* monoclinic In₂Ga₂Se₃Te (No. 6), 2D form, 3L: r2SCAN+D3(BJ) (remark: doubtful) ionisation energy 5.8 eV
* monoclinic KGeF₂Cl (No. 11), (010) surface, slab thickness = 11.7 Å: vdW-DF2 ionisation energy 6.6 eV
* In2Ga2AsSb3 (P3m1), (11-20) surface, 6.6 Å film: DFT (PBEsol) ionisation energy 4.9 eV
* K2Se5 (C2/m), (110) surface, 12.3 Å film: DFT-LDA ionisation energy 3.7 eV
* trigonal Mg₂Ga₂S₅ (No. 164), 2D form, 1 monolayer: DFT-LDA ionisation energy 5.6 eV
* trigonal In₂GaNSb₂ (No. 156), (112̄0) surface, slab thickness = 6.2 Å: hybrid DFT (HSE06) (remark: doubtful: this k-mesh is coarse for a metal) ionisation energy 5.0 eV
* tetragonal Hg₂SiS₄ (No. 121), (101) surface, slab thickness = 5.0 Å: DFT (r2SCAN) ionisation energy 6.5 eV
* tetragonal K₂NaNbSe₄ (No. 121), (100) surface, slab thickness = 15.9 Å: hybrid DFT (HSE06) (remark: doubtful: the cells may differ in a second way, such as a distortion that only some of them made, so their differences needn't come from the stated change) ionisation energy 6.2 eV